First-principles data

Calculations on CaNi4O8 (#166) with HSE06 yield a theoretical largest eigenvalue gap in the neighborhood of the Fermi level of 1.490 eV, a theoretical energy separation between the highest filled and lowest empty states of 1.490 eV and a largest atomic spin magnetic moment of 1.696 μB. With HSE06, we obtain for a neutral Al-on-Te antisite (site 2 of 2) in SrAl2Te4 (Cccm) (28-atom cell) (remark: doubtful) a theoretical largest eigenvalue gap in the neighborhood of the Fermi level of 0.693 eV. Calculations on a neutral Se-on-Sn antisite (Se_Sn) in Hf2SnSSe5 (#156) (calculated in a cell of 36 atoms) with DD-r2SCANH yield a theoretical largest eigenvalue gap in the neighborhood of the Fermi level of 1.314 eV and a theoretical energy separation between the highest filled and lowest empty states of 1.314 eV. Calculations on Ba2Ag2SeTeF2 (#99) with HSE06 yield a theoretical largest eigenvalue gap in the neighborhood of the Fermi level of 2.238 eV and a theoretical energy separation between the highest filled and lowest empty states of 2.238 eV. With HISS, we obtain for Ge replacing C (Ge_C) (site 4 of 4) in TiSi6C7 (#44) (Ge doping level: 14.3%) a theoretical largest eigenvalue gap in the neighborhood of the Fermi level of 0.516 eV and a theoretical energy separation between the highest filled and lowest empty states of 0.516 eV. Calculations on Ag replacing Na (Ag_Na) in KNa2BO3 (#59) (site fraction 1/8) with HSE06 yield a theoretical largest eigenvalue gap in the neighborhood of the Fermi level of 3.950 eV and a theoretical energy separation between the highest filled and lowest empty states of 3.950 eV. In the lab, SiSe2 (phase not stated) shows a band gap of 2.4 eV. Calculations on SiSe2 (silicon(IV) selenide) (#14) with rMGGAC yield a theoretical largest eigenvalue gap in the neighborhood of the Fermi level of 3.143 eV and a theoretical energy separation between the highest filled and lowest empty states of 3.143 eV. Calculations on Co substituting for Al (site 2 of 2) in Sc3In3Al2N8 (P3m1) (1 in 4) with HSE06 (remark: doubtful) yield a theoretical largest eigenvalue gap in the neighborhood of the Fermi level of 2.405 eV. Calculations on Ga substituting for Zr in ZrGeO4 (I41/a) (1 in 8) with SCAN+rVV10 yield a theoretical largest eigenvalue gap in the neighborhood of the Fermi level of 4.029 eV and a theoretical energy separation between the highest filled and lowest empty states of 0.000 eV. With HSE06, we obtain for P replacing Ge (P_Ge) (site 2 of 4) in ordered Sn0.0625Si0.4375Ge0.5 (#5) (site fraction 1/24) a theoretical largest eigenvalue gap in the neighborhood of the Fermi level of 0.835 eV and a theoretical energy separation between the highest filled and lowest empty states of 0.000 eV. Calculations on Hg2Zn5Te7 (#119) with PBEsol yield a theoretical largest eigenvalue gap in the neighborhood of the Fermi level of 0.390 eV and a theoretical energy separation between the highest filled and lowest empty states of 0.390 eV. Calculations on InTaO4 (indium orthotantalate) (#109) with RS-DDH yield a theoretical largest eigenvalue gap in the neighborhood of the Fermi level of 4.600 eV and a theoretical energy separation between the highest filled and lowest empty states of 4.600 eV. Calculations on Ta replacing Hf (Ta_Hf) in K2PtCl6-type rubidium hexachlorohafnate (site fraction 1/4) with HSE06 yield a theoretical largest eigenvalue gap in the neighborhood of the Fermi level of 2.933 eV, a theoretical energy separation between the highest filled and lowest empty states of 1.533 eV, a net spin magnetization integrated over the cell of 1 μB and a largest atomic spin magnetic moment of 0.732 μB. As measured, undoped Al0.25Ga0.25In0.5P (alloy, F-43m) has a band gap of 2.25 eV (disordered alloy, at direct-indirect crossover composition). Calculations on a neutral P vacancy (site 3 of 8) in In2GaAlP4 (Pm) (32-atom cell) with HSE06 yield a theoretical largest eigenvalue gap in the neighborhood of the Fermi level of 0.759 eV and a theoretical energy separation between the highest filled and lowest empty states of 0.000 eV. With HISS, we obtain for a neutral S-on-Hg antisite (S_Hg) in Cd4Hg2S5Te (#21) (calculated in a cell of 24 atoms) a theoretical largest eigenvalue gap in the neighborhood of the Fermi level of 1.940 eV and a theoretical energy separation between the highest filled and lowest empty states of 1.940 eV. Calculations on a neutral native Se interstitial (Se_i) in MgCdZn2Se4 (#25) (calculated in a cell of 32 atoms) with r2SCAN yield a theoretical largest eigenvalue gap in the neighborhood of the Fermi level of 1.766 eV and a theoretical energy separation between the highest filled and lowest empty states of 1.766 eV.